DFT results

At the DFT (PBE) level, cubic WO₃ shows an energy difference ΔE with respect to the Pbcm phase of 31.93 meV/atom.
At the DFT-LDA level, lead oxide (PbO) (space group Fm3̄m) (remark: doubtful: it includes the strain energy of another functional's geometry) shows an energy difference ΔE with respect to the Pbcm phase of 150.1 meV/atom.
At the DFT-LDA level, NaSH (space group R3m) shows an energy difference ΔE with respect to the Pbcm phase of 6.97 meV/atom.